DFT results

Calculations on Ca3Cu2O4Cl2 (I4/mmm) (-2% biaxial strain in the (100) plane) with LAK yield a density of states within about 0.4 eV of the Fermi energy of 0.142 states/eV per atom.